First-principles data

Q: What does HSE06 on r2SCAN geometries give for a Ga atom (bonded to 6 O; to 5 O without the defect; 2.66 Å from the defect) at interstitial H (charge -1; as a hydroxyl; nearest metals Ga at 2.2 Å, Ga at 2.5 Å, Ga at 2.7 Å, Zn at 2.8 Å and In at 3.0 Å) in non-crystalline InGaZnO$_4$ (remark: such values missed their lab check; a learned potential made the glass; metals trap two of the electrons, and in HSE06 such forms are almost never as stable as charge +1; includes a lasting rearrangement of the glass)?
A: The nuclear quadrupole coupling constant C_Q of ⁷¹Ga is -20.1 MHz.

Q: What does r²SCAN give for a Ga atom (bonded to 5 O; 2.86 Å from the defect) at interstitial H (charge -1; as H on metal; nearest metals Ga at 1.6 Å, Ga at 2.8 Å, Ga at 2.9 Å, Ga at 3.0 Å and Ga at 3.2 Å) in amorphous Ga2O3 (remark: such values missed their lab check; a learned potential made the glass; usually not the lowest form at this charge)?
A: The nuclear quadrupole coupling constant C_Q of ⁷¹Ga is -11.3 MHz and the quadrupole asymmetry parameter η is 0.77.